At the r2SCAN meta-GGA level, In<sub>3</sub>TiSc<sub>2</sub> (P4/mmm, #123) shows an a-axis length of 3.118 Å, a density of 6.287 g/cm3, a mean NN distance of 3.074 Å and an average distance between Ti and its 12 nearest neighbours of 3.059 Å.
According to r2SCAN meta-GGA, CdAu<sub>2</sub>SiTe<sub>4</sub> (I-42m, #121) has a V/N of 30.9 Å3/atom.
According to HISS, MgAgCaSi<sub>2</sub> (I-4m2, #119) has a V/N of 19.9 Å3/atom.
At the N12 level, ordered Cd<sub>0.4</sub>Zn<sub>0.6</sub>S<sub>0.4</sub>Te<sub>0.6</sub> (R3m, #160) ((0001)-plane biaxial strain: +2.4%) shows a V/N of 27.7 Å3/atom.